Simulation summary

Experiment gives LuCuSe2 (trigonal, P-3) a density of 7.35 g/cm³ (X-ray).
Task: estimate the DFT (r2SCAN) result for LuCuSe<sub>2</sub> (I-42d).
Answer: density 6.40 g/cm³, energy above competing phases 211 meV/atom and cohesive energy 4.48 eV/atom

Q: What does DFT (r2SCAN) give for SrZn<sub>2</sub>N<sub>2</sub> (P-3m1)?
A: The density is 6.10 g/cm³, the energy above competing phases is -28 meV/atom and the cohesive energy is 3.29 eV/atom.

Q: What does DFT (r2SCAN) give for Li<sub>2</sub>MgSn (Fm-3m)?
A: The density is 3.55 g/cm³, the energy above competing phases is 45 meV/atom, the cohesive energy is 2.39 eV/atom and the states at Fermi level is 0.20 per eV per atom.

Q: What does r²SCAN+rVV10 give for PbIBr (Pnma)?
A: The density is 7.00 g/cm³, the energy above competing phases is 6 meV/atom and the cohesive energy is 2.90 eV/atom.

Q: What does DFT (PBE) give for YB<sub>3</sub>O<sub>6</sub> (Ibam)?
A: The density is 3.60 g/cm³ and the cohesive energy is 6.91 eV/atom.

In experiments on AuCd (trigonal, P31m), the density is 14.02 g/cm³ (298 K, X-ray density, X-ray diffraction).
Task: estimate the DFT (r2SCAN) result for β-AuCd.
Answer: density 13.65 g/cm³, energy above competing phases 5 meV/atom, cohesive energy 2.46 eV/atom and states at Fermi level 0.24 per eV per atom

Task: estimate the r²SCAN+rVV10 result for Sr(OH)F (P3m1).
Answer: density 3.34 g/cm³ and cohesive energy 4.75 eV/atom

Q: What does HSE06+D3 give for ordered Mg<sub>2.5</sub>Zn<sub>0.5</sub>Bi<sub>2</sub> (P3m1)?
A: The density is 6.69 g/cm³ and the energy above competing phases is 19 meV/atom.

Task: estimate the DFT (PBE) result for ZrCu4In (F-43m).
Answer: density 8.48 g/cm³, energy above competing phases 24 meV/atom, cohesive energy 3.90 eV/atom and states at Fermi level 0.62 per eV per atom

Q: What does DFT (r2SCAN) give for CuNI (Pnnm)?
A: The density is 4.55 g/cm³, the energy above competing phases is 11 meV/atom and the cohesive energy is 3.45 eV/atom.

Q: What does DFT (PBE) give for Zn<sub>3</sub>FeTe<sub>4</sub> (P-43m)?
A: The density is 5.44 g/cm³, the energy above competing phases is 109 meV/atom, the cohesive energy is 2.51 eV/atom and the states at Fermi level is 0.78 per eV per atom.

Task: estimate the DFT (r2SCAN) result for NaBeP (P4/nmm).
Answer: density 2.22 g/cm³, energy above competing phases 25 meV/atom and cohesive energy 3.32 eV/atom

Q: What does r²SCAN+U+rVV10 give for FeGaCl<sub>3</sub> (P-1)?
A: The density is 3.39 g/cm³.

Task: estimate the DFT (r2SCAN) result for Zr2CoS (P21/m) (no spin).
Answer: density 7.00 g/cm³, cohesive energy 5.72 eV/atom and states at Fermi level 0.495 per eV per atom

Q: What does DFT (r2SCAN) give for La<sub>2</sub>MgAg<sub>2</sub> (P4/mbm)?
A: The density is 6.18 g/cm³, the energy above competing phases is 1 meV/atom, the cohesive energy is 3.33 eV/atom and the states at Fermi level is 1.01 per eV per atom.

Task: estimate the r²SCAN+U result for Cs2V2HF5 (P4/mmm).
Answer: density 4.99 g/cm³ and energy above competing phases 43 meV/atom